We ran r²SCAN on ThRbF5 in P2_1/c and found that its ²²⁹Th quadrupole coupling constant is 1548.9 MHz.